rev-vdW-DF2 predicts that an adlayer of atomic O on Sc/Si-terminated ScSi(010) (axes c < a < b) (1.16 nm² cell) (remark: the program warned about an electronic state) has a work function (0.9 per nm²) of 3.34 eV and a mean Bader charge per adsorbate (0.9 per nm²) of -1.22 e. r²SCAN on r²SCAN+rVV10 geometries predicts that a C atom (in C3H9Si; bonded to 3 H and Si; one of 3 alike) of the adsorbed product of the step O-H* + SiMe3(NMe2) → O-SiMe3* + HNMe2 on hydroxylated α-Al2O3(1-102), with 4.1 terminal OH and 4.1 bridging OH per nm² (coverage 0.82 per nm²) (remark: the product may have lower forms) has a Bader charge of C (ground state) of -0.76 e, a Bader charge of C (with the core hole, counting its charge) of -1.41 e and an adsorbate's gain of Bader electrons with the core hole (which overstates the charge transfer) of 0.08. r2SCAN predicts that V_Ru–V_Si complex in Ru2Si [Pnma, No. 62] (remark: this method missed its lab check on diffusion in compounds; its lowest form is 2 × Ru vacancy plus Ru on Si's site; a lower path may exist; uses lower magnetic states in which it wasn't relaxed) has a migration barrier (along a) of 2.18 eV, an activation energy of diffusion, formation plus migration (along a, stoichiometric crystal at 300 °C) of 5.61 eV, a migration barrier counted from the lowest metastable state on its path (along a) of 1.78 eV, a saddle-point energy relative to the unreconstructed defect (along a) of 1.64 eV, a migration barrier (along b) of 2.09 eV and an activation energy of diffusion, formation plus migration (along b, stoichiometric crystal at 300 °C) of 5.52 eV. scalar-relativistic r²SCAN predicts that a two-atom system of uncharged Cl and I in free space (lowest electronic state found, classical scattering, repulsive part of the potential, vs. center-of-mass energy) (remark: not checked against measurements) has a momentum-transfer cross section (at 100 eV) of 4.70 Å², a momentum-transfer cross section (at 300 eV) of 2.81 Å², a momentum-transfer cross section (at 1000 eV) of 1.40 Å² and a momentum-transfer cross section (at 3000 eV) of 0.672 Å². rev-vdW-DF2 predicts that clean TiC(100) with adsorbed NH3 (intact molecule, surface coverage 0.82 nm^-2) (remark: the same calculation in r2SCAN+rVV10 missed its lab check) has an adsorption energy (negative if bound) of -0.88 eV. RPBE on rev-vdW-DF2 geometries predicts that individual In atom on a free-standing 1H-TaS2 monolayer in which O occupies one S site of the upper S plane (remark: the same calculation in r2SCAN+rVV10 missed its lab check) has a binding energy (at its deepest site, against the free atom, positive if bound) of 2.59 eV, an energy relative to the free atom (at the transition state for passing through) of 2.32 eV, an energy relative to an adatom on the pristine sheet (at its deepest site) of -0.01 eV and an energy relative to an adatom on the pristine sheet (at the transition state for passing through) of 4.90 eV. PBEsol on r²SCAN geometries gives an Ir atom dissolved interstitially in amorphous Ta40W35Si25 (optimized from starting points in the largest free-volume pockets, avg. over sites) (remark: not checked against measurements; a learned potential made the glass; the glass settled further at some sites) a solution energy (against bulk Ir) of -0.38 eV. PBEsol (partly with r²SCAN force constants) + T-matrix and Boltzmann transport gives an interstitial phosphorus atom in zinc blende SiC (defects of charge +5 at 1×10²⁰ cm⁻³, 300 K, single-mode relaxation time approximation, no scattering by free electrons or holes) (remark: the same calculation in r2SCAN missed its lab check on dopants that give free carriers; the defect's scattering is probably a little low; may not be converged in the phonon mesh) a phonon frequency (below which 50% of the heat is carried) of 1.8 THz and a phonon mean free path (below which 50% of the heat is carried) of 2400 nm. r²SCAN+rVV10 predicts that Cl* on β-Si3N4(0001) covered with 6.0 NH2 and 6.0 NH per nm² (adsorbate loading of 0.67 per nm²) (remark: not checked against measurements; a self-trapped state could be lower; the gap nearly closes, so it's sensitive to the cell and method) has an adsorption energy (negative if bound) of -1.44 eV and an adsorption energy (against half a free Cl2 molecule) of -0.13 eV. HSE06 on r²SCAN geometries predicts that an In atom (neighbours O at 2.08, 2.10, 2.14, 2.20 and 2.25 Å; nearest metal Zn at 3.11 Å; 5.16 Å from the defect) at an O vacancy (charge +1; the missing O was bonded to 2 In and 2 Zn; nearest metals In at 1.7 Å, Zn at 2.2 Å, Zn at 2.5 Å, In at 2.6 Å and Zn at 2.9 Å) in amorphous In-Zn oxide (In:Zn = 1:2) (remark: a learned potential made the glass; it may ionize in a larger cell; this form is never the stable one in HSE06) has a net s spin on the atom (in its PAW sphere) of 0.001 electrons, a net p spin on the atom (in its PAW sphere) of 0.000 electrons and a net d spin on the atom (in its PAW sphere) of 0.000 electrons. transition-state theory on r²SCAN+rVV10 gives the reaction SiMe3Cl → C3H8ClSi* + H* (by C-H scission; SiMe3Cl = chlorotrimethylsilane) on bare Ru(0001) (1.01 nm² cell, gas at 10 Pa) (remark: this method missed its lab check on sticking probabilities) a Arrhenius activation energy of the reaction from the adsorbed state (250 °C) of 0.40 eV, a log10 of the prefactor of the reaction from the adsorbed state in s⁻¹ (250 °C) of 12.4, a log10 of the rate constant of the reaction from the adsorbed state in s⁻¹ (250 °C) of 8.5, a log10 of the reverse rate constant in s⁻¹ (250 °C) of 1.6 and a log10 of the reaction probability per collision (250 °C) of -0.2. scalar-relativistic r²SCAN predicts that a two-atom system of uncharged Co and Pt in free space (pair potential normalized to the Coulomb repulsion of the bare nuclei, lowest electronic state obtained) (remark: not checked against measurements; r2SCAN's free Co atom has a configuration that isn't the lowest in CCSD(T); lacks spin-orbit coupling, which matters here) has a screening function (1.6 Å apart) of 0.000248, a screening function (1.8 Å apart) of -5.18e-05 and a screening function (2 Å apart) of -0.000195. r²SCAN+rVV10 gives the reaction Ga(acnac)3* + 3 H* (on O) → Ga vacancy holding 3 H + Ga(acnac)3(g) (acnac = 4-iminopent-2-en-2-olate) at a top Ga atom (originally bonded to 3 O) on unmodified β-Ga2O3(010) surface (surface unit cell of 1.37 nm²) (remark: not checked against measurements; a state may be metastable; crowded by its periodic images; the surface is metastable, as it has a lower form) a desorption energy of the etch product of 3.53 eV. PBEsol on rescaled r²SCAN geometries predicts that a suspended (111)-oriented film, 1.32 nm in thickness, of Rh [Fm-3m, No. 225] (6 ML thick) (remark: this method missed its lab check on elements' work functions) has a work function of 5.29 eV. r²SCAN+rVV10 gives MoO2Cl2 on the 2×1 reconstructed Ge(100) surface terminated by one H per dimer atom (intact molecule, surface coverage 0.78 nm^-2) (remark: at best metastable, as a reacted form is lower in r2SCAN+rVV10) a net Bader charge on the adsorbate of -0.09 e and a vacuum level shift on adsorption of 0.10 eV. r²SCAN on r²SCAN+rVV10 geometries gives a C atom (bonded to 2 H, C and Al; C-C 1.53 Å, C-Al 1.96 Å) of intact adsorbed AlEt3 on clean a-InGaZnO4 slab (coverage = 0.86/nm2) (remark: one small patch, and a learned potential made the glass; at best metastable, as a reacted form is lower) a Bader charge of C (ground state) of -0.61 e, a Bader charge of C (with the core hole, counting its charge) of -1.30 e and an adsorbate's gain of Bader electrons with the core hole (which overstates the charge transfer) of 0.14.